According to harmonic transition-state theory on r2SCAN+rVV10//rev-vdW-DF2, the elementary step CH₃C(CH₃)NH* + * → CH₃C(CH₃)N* + H* on Mo(321) (remark: the same calculation in rev-vdW-DF2 missed its lab check on barriers) has a log10 of the forward rate constant in s⁻¹ (200 °C) of 5.5, a log10 of the forward rate constant in s⁻¹ (300 °C) of 6.8, a log10 of the forward rate constant in s⁻¹ (400 °C) of 7.8, a log10 of the backward rate constant in s⁻¹ (300 °C, per site at unit coverages) of -1.3 and a log10 of the reaction probability per collision from the gas (300 °C) of 0.0.

According to harmonic transition-state theory on rev-vdW-DF2, the reaction Ti(cyclo[CCHCHCHCHCH])(C6H6)* → Ti(C6H6)* + cyclo[CCHCHCHCHCH]* on Si-terminated C54-TiSi2(111) (remark: this method missed its lab check on barriers; the saddle has no imaginary mode on a rigid slab) has a log10 of the forward rate constant in s⁻¹ (200 °C) of 8.7, a log10 of the forward rate constant in s⁻¹ (300 °C) of 9.4, a log10 of the forward rate constant in s⁻¹ (400 °C) of 9.9 and a log10 of the backward rate constant in s⁻¹ (300 °C, per site at unit coverages) of 0.5.

According to harmonic transition-state theory on rev-vdW-DF2, the reaction Al(CH3)3F* + RuF4* → Al(CH3)2F* + Ru(CH3)F4* on Ru(0001) (remark: this method missed its lab check on barriers; a bond is so stretched that an adsorbate may be little more than its pieces; a pose with a barely broken bond is lower; the path may not begin at the reactant's pose; only an estimate, as no saddle converged; a reactant or product has no intact minimum; further bonds break past the saddle) has a log10 of the forward rate constant in s⁻¹ (200 °C, per site at unit coverages) of -2.9, a log10 of the forward rate constant in s⁻¹ (300 °C, per site at unit coverages) of -0.2 and a log10 of the forward rate constant in s⁻¹ (400 °C, per site at unit coverages) of 1.7.

According to harmonic transition-state theory on optB88-vdW//rev-vdW-DF2, the elementary step CH₂* → CH* + H* on C-covered Ir(111) with 3.9 preadsorbed C atoms per nm² (surface cell area 1.03 nm²) (remark: the same calculation in rev-vdW-DF2 missed its lab check on clean surfaces' barriers; an adsorbed state may be short-lived; the search may have missed a lower arrangement of the layer) has a log10 of the forward rate constant in s⁻¹ (200 °C) of 12.4, a log10 of the forward rate constant in s⁻¹ (300 °C) of 12.5 and a log10 of the forward rate constant in s⁻¹ (400 °C) of 12.6.

At the harmonic transition-state theory on r2SCAN+rVV10//rev-vdW-DF2 level, the reaction SiHBr2* → SiHBr* + Br* on Si-terminated tetragonal MoSi2(112) (remark: the same calculation in rev-vdW-DF2 missed its lab check on barriers; the saddle is mainly another motion than the bond's breaking) shows a log10 of the forward rate constant in s⁻¹ (200 °C) of 10.1, a log10 of the forward rate constant in s⁻¹ (300 °C) of 10.5, a log10 of the forward rate constant in s⁻¹ (400 °C) of 10.7 and a log10 of the backward rate constant in s⁻¹ (300 °C, per site at unit coverages) of 5.9.

At the harmonic transition-state theory on r2SCAN+rVV10//rev-vdW-DF2 level, the elementary step CCHCHCHCCH₂CH₂CO* + * → CCHCHCHCCHCH₂CO* + H* on Rh(111) (remark: the same calculation in rev-vdW-DF2 missed its lab check on barriers; the slab's lower magnetic state isn't used) shows a log10 of the forward rate constant in s⁻¹ (200 °C) of 7.9, a log10 of the forward rate constant in s⁻¹ (300 °C) of 8.9, a log10 of the forward rate constant in s⁻¹ (400 °C) of 9.5 and a log10 of the backward rate constant in s⁻¹ (300 °C, per site at unit coverages) of 5.9.

According to harmonic transition-state theory on r2SCAN+rVV10//rev-vdW-DF2, Al(C₂H₅)I₂(ads) → Al(C₂H₅)I(ads) + I(ads) on Al-terminated Al₃Ta(110) (remark: the same calculation in rev-vdW-DF2 missed its lab check on barriers) has a log10 of the forward rate constant in s⁻¹ (200 °C) of 8.9, a log10 of the forward rate constant in s⁻¹ (300 °C) of 9.6, a log10 of the forward rate constant in s⁻¹ (400 °C) of 10.0, a log10 of the backward rate constant in s⁻¹ (300 °C, per site at unit coverages) of 11.5 and a log10 of the reaction probability per collision from the gas (300 °C) of 0.0.

According to harmonic transition-state theory on rev-vdW-DF2, the reaction Al(N(CH3)2)2(CH3)* → Al(N(CH3)2)2* + CH3* on Al-terminated γ-TiAl(110) (remark: this method missed its lab check on barriers; the saddle has no imaginary mode on a rigid slab) has a log10 of the forward rate constant in s⁻¹ (200 °C) of 5.5, a log10 of the forward rate constant in s⁻¹ (300 °C) of 6.9, a log10 of the forward rate constant in s⁻¹ (400 °C) of 7.8, a log10 of the backward rate constant in s⁻¹ (300 °C, per site at unit coverages) of 8.0 and a log10 of the reaction probability per collision from the gas (300 °C) of 0.0.